According to HSE06 hybrid DFT, interstitial H adjacent to an O self-interstitial (H<sub>i</sub>–O<sub>i</sub>) in bixbyite In<sub>2</sub>O<sub>3</sub> (space group Ia-3) (μ<sub>tot</sub>(q = +1) = 0 μB, μ<sub>tot</sub>(q = 0) = 1 μB, q = +1 in a metastable atomic configuration) (remark: one charge is never the lowest (negative U)) has an offset ΔQ of the potential energy curve minima for charge states +1 and 0 of 6.88 amu^½ Å and a largest single-atom relaxation between charge states +1 and 0 of 1.17 Å.